First-principles data

1. amorphous In-Ga-Zn oxide (In:Ga:Zn = 2:3:1), Ga atom (bonded to 4 O; 3.56 Å from the defect) at an O vacancy holding two H (charge +2; as one H on metal and a hydroxyl; the missing O was bonded to 1 In and 2 Ga; nearest metals Ga at 1.9 Å, In at 1.9 Å, Ga at 3.1 Å, Ga at 3.2 Å and Ga at 3.6 Å): DFT-r2SCAN (remark: such values missed their lab check; a learned potential made the glass; includes a lasting rearrangement of the glass) quadrupole coupling C_Q of ⁷¹Ga -17.6 MHz, field-gradient asymmetry η 0.43
2. a-In-Ga-O (cation ratio In:Ga = 1:1), Ga atom (bonded to 4 O; 3.83 Å from the defect) at an O vacancy holding one H (charge +1; as H on metal; the missing O was bonded to 1 In and 2 Ga; nearest metals Ga at 1.9 Å, In at 2.3 Å, Ga at 2.8 Å, In at 3.5 Å and In at 3.6 Å): LAK on r2SCAN geometries (remark: such values missed their lab check; a learned potential made the glass) quadrupole coupling C_Q of ⁷¹Ga 22.4 MHz
3. amorphous In-Ga-Zn-O (In:Ga:Zn = 1:1:4), Ga atom (bonded to 4 O at 1.84 to 1.87 Å), defect-free, quenched sample 5: HSE06 on r2SCAN geometries (remark: such values missed their lab check; a learned potential made the glass; the sign means little, as η is near 1) quadrupole coupling C_Q of ⁷¹Ga 4.8 MHz
4. a-In-Ga-O (cation ratio In:Ga = 1:5), Ga atom (bonded to 5 O at 1.88 to 2.05 Å), defect-free, quenched sample 4: HSE06 on r2SCAN geometries (remark: such values missed their lab check; a learned potential made the glass) quadrupole coupling C_Q of ⁷¹Ga -19.0 MHz
5. a-In-Ga-O (cation ratio In:Ga = 1:2), Ga atom (bonded to 4 O at 1.83 to 1.87 Å) (the lower in coupling of 2 such), defect-free, quenched sample 6: DFT-r2SCAN (remark: such values missed their lab check; a learned potential made the glass) quadrupole coupling C_Q of ⁷¹Ga -13.0 MHz, field-gradient asymmetry η 0.67
6. a-In-Ga-O (cation ratio In:Ga = 2:1), Ga atom (bonded to 5 O at 1.90 to 2.10 Å), defect-free, quenched sample 4: HSE06 on r2SCAN geometries (remark: such values missed their lab check; a learned potential made the glass) quadrupole coupling C_Q of ⁷¹Ga 26.5 MHz
7. amorphous In-Ga-Zn oxide (In:Ga:Zn = 3:2:1), Ga atom (bonded to 5 O at 1.84 to 2.09 Å), defect-free, quenched sample 8: DFT-r2SCAN (remark: such values missed their lab check; a learned potential made the glass; the sign means little, as η is near 1) quadrupole coupling C_Q of ⁷¹Ga 17.1 MHz, field-gradient asymmetry η 0.90
8. amorphous Ga-Zn oxide (Ga:Zn = 5:1), Ga atom (bonded to 4 O; 3.36 Å from the defect) at interstitial H (charge -1; as a hydroxyl; nearest metals Ga at 2.2 Å, Zn at 2.5 Å, Ga at 2.5 Å, Ga at 2.7 Å and Ga at 3.1 Å): LAK on r2SCAN geometries (remark: such values missed their lab check; a learned potential made the glass; metals trap two of the electrons; includes a lasting rearrangement of the glass) quadrupole coupling C_Q of ⁷¹Ga 8.6 MHz
9. amorphous In-Ga-Zn oxide (In:Ga:Zn = 1:4:1), Ga atom (bonded to 4 O at 1.83 to 1.86 Å), defect-free, quenched sample 6: DFT-r2SCAN (remark: such values missed their lab check; a learned potential made the glass) quadrupole coupling C_Q of ⁷¹Ga 6.1 MHz, field-gradient asymmetry η 0.77
10. amorphous In-Ga-Zn-O (In:Ga:Zn = 1:3:2), Ga atom (bonded to 4 O; 3.25 Å from the defect) (the highest in coupling of 3 such) at interstitial H (charge -1; as a hydroxyl; nearest metals Ga at 2.4 Å, Zn at 2.4 Å, In at 2.7 Å, Ga at 3.0 Å and Ga at 3.0 Å): DFT-r2SCAN (remark: such values missed their lab check; a learned potential made the glass; metals trap two of the electrons, and in HSE06 such forms are almost never as stable as charge +1; the sign means little, as η is near 1) quadrupole coupling C_Q of ⁷¹Ga 20.6 MHz, field-gradient asymmetry η 0.95
11. amorphous Ga2O3, Ga atom (bonded to 4 O; 3.87 Å from the defect) at an O vacancy holding one H (charge -1; as H on metal; the missing O was bonded to 3 Ga; nearest metals Ga at 1.7 Å, Ga at 1.7 Å, Ga at 2.0 Å, Ga at 3.3 Å and Ga at 3.3 Å): HSE06 on r2SCAN geometries (remark: such values missed their lab check; a learned potential made the glass; metals trap two of the electrons; the sign means little, as η is near 1) quadrupole coupling C_Q of ⁷¹Ga -21.6 MHz
12. amorphous In-Ga-Zn-O (In:Ga:Zn = 1:3:6), Ga atom (bonded to 4 O; to 5 O without the defect; 2.38 Å from the defect) at an O vacancy holding one H (charge +1; as H on metal; the missing O was bonded to 1 In, 1 Ga and 2 Zn; nearest metals Zn at 1.9 Å, Zn at 2.0 Å, Ga at 2.4 Å, In at 2.4 Å and Zn at 2.9 Å): HSE06 on r2SCAN geometries (remark: such values missed their lab check; a learned potential made the glass) quadrupole coupling C_Q of ⁷¹Ga 30.4 MHz
13. a-Ga-Zn-O (cation ratio Ga:Zn = 2:1), Ga atom (bonded to 4 O; 2.83 Å from the defect) at an O vacancy (charge +2; the missing O was bonded to 2 Ga and 1 Zn; nearest metals Zn at 1.9 Å, Ga at 2.5 Å, Ga at 2.8 Å, Ga at 2.8 Å and Ga at 3.2 Å): HSE06 on r2SCAN geometries (remark: such values missed their lab check; a learned potential made the glass) quadrupole coupling C_Q of ⁷¹Ga -12.6 MHz
14. amorphous In-Ga-Zn-O (In:Ga:Zn = 2:1:2), Ga atom (bonded to 5 O at 1.82 to 2.22 Å), defect-free, quenched sample 6: HSE06 on r2SCAN geometries (remark: such values missed their lab check; a learned potential made the glass) quadrupole coupling C_Q of ⁷¹Ga 36.0 MHz
15. amorphous Ga-Zn oxide (Ga:Zn = 1:1), Ga atom (bonded to 4 O; 3.42 Å from the defect) at an O vacancy holding two H (charge 0; as two H on metals; the missing O was bonded to 2 Ga and 1 Zn; nearest metals Ga at 1.8 Å, Ga at 2.1 Å, Zn at 2.1 Å, Ga at 3.5 Å and Zn at 3.7 Å): LAK on r2SCAN geometries (remark: such values missed their lab check; a learned potential made the glass) quadrupole coupling C_Q of ⁷¹Ga 15.2 MHz
16. melt-quenched amorphous InGaZnO4 (quench rate 270 K/ps), Ga atom (bonded to 4 O; 3.16 Å from the defect) at interstitial H (charge +1; as a hydroxyl; nearest metals Ga at 2.4 Å, Zn at 2.5 Å, Ga at 3.2 Å, Ga at 3.3 Å and In at 3.4 Å): LAK on r2SCAN geometries (remark: such values missed their lab check; a learned potential made the glass; the sign means little, as η is near 1) quadrupole coupling C_Q of ⁷¹Ga -9.5 MHz